Simulation summary

- S6Sc3Y (P21/m): r2SCAN+rVV10 cell volume per atom 20 Å3/atom
- MgN2Ti (P2/c): DFT (r2SCAN) cell volume per atom 10 Å3/atom